{"compound": "Na9W2N7", "space_group": "R3", "method": "r²SCAN", "formation enthalpy [eV per atom]": -0.4}
{"compound": "Cs4PtO4", "space_group": "C2/m", "method": "r2SCAN+rVV10", "formation enthalpy [eV per atom]": -1.3}
{"compound": "NiTeCl", "space_group": "P42/mmc", "method": "r²SCAN", "formation enthalpy [eV per atom]": -0.5}
{"compound": "B4H4S6", "space_group": "P-1", "method": "r2SCAN+D4", "formation enthalpy [eV per atom]": -0.3}
{"compound": "Li2S", "space_group": "P4/nmm", "method": "r²SCAN", "formation enthalpy [eV per atom]": -1.4, "experimental value": "Li2S (Fm-3m): formation enthalpy = -446 kJ/mol (298 K)"}
{"compound": "CaGeF6", "space_group": "Imma", "method": "r²SCAN", "formation enthalpy [eV per atom]": -3.2}
{"compound": "RbAu2Br6Cl", "space_group": "Cc", "method": "r2SCAN+rVV10", "formation enthalpy [eV per atom]": -0.6}
{"compound": "ordered MnCo2Sb0.5As0.5", "space_group": "P4/mmm", "method": "r²SCAN", "formation enthalpy [eV per atom]": -0.2}
{"compound": "Ba2BiO3I", "space_group": "R-3", "method": "r2SCAN+rVV10", "formation enthalpy [eV per atom]": -2.2}
{"compound": "NaMn5O8", "space_group": "Cm", "method": "r²SCAN", "formation enthalpy [eV per atom]": -2.0}
{"compound": "Fe2S3", "space_group": "P-4", "method": "r²SCAN", "formation enthalpy [eV per atom]": -0.4}
{"compound": "Ag3SbTe3", "space_group": "R-3", "method": "r2SCAN+rVV10", "formation enthalpy [eV per atom]": -0.1}